[r2SCAN+rVV10] ThCr2Si2-type Ni2BaAs2: magnetic moment = 0.00 μ_B/atom
[r2SCAN meta-GGA] ZnBa2Sb2 (space group Ibam, orthorhombic): magnetic moment = 0.00 μ_B/atom
[r2SCAN meta-GGA] AlZr2N MAX phase: magnetic moment = 0.00 μ_B/atom
[r2SCAN+rVV10] LaTlI4 (space group C2/m, monoclinic): magnetic moment = 0.00 μ_B/atom
[r2SCAN meta-GGA] Sc2ThCaSi2 (space group P4/nmm, tetragonal): magnetic moment = 0.00 μ_B/atom
[r2SCAN meta-GGA] SmScPd (space group P-62m) (remark: 4f moments left out): magnetic moment = 0.15 μ_B/atom
[DFT (PBEsol)] SnPdLa (space group Pnma, orthorhombic): magnetic moment = 0.00 μ_B/atom
[r2SCAN+rVV10] NbOCl3 (space group P-421m, tetragonal): magnetic moment = 0.00 μ_B/atom
[r2SCAN+rVV10] FeAsP3 (space group P21): magnetic moment = 0.00 μ_B/atom
[r2SCAN+rVV10] ZrBe2Te4 (space group R-3m, rhombohedral): magnetic moment = 0.00 μ_B/atom
[HSE06+D3] SnS2Cl2 (space group P21/c): magnetic moment = 0.00 μ_B/atom
[r2SCAN meta-GGA] Ru2GdP2 (space group I4/mmm, tetragonal): magnetic moment = 0.00 μ_B/atom